[DFT (r2SCAN)] La2Os2Ge2C (C2/m): CIE 1976 lightness = 72, CIE 1976 a* coordinate = 0.00, CIELAB b* = 1, chroma (C*_ab) = 1